Calculated properties

CsRbSrSn2S4 [Cm] was studied in HSE06, where its computed bandgap equals 1.36 eV.